According to DFT-r2SCAN, Sr4GeSI2 [No. 10] (remark: without LO-TO splitting) has a maximum zone-center phonon frequency (no LO-TO splitting) of 194 cm⁻¹.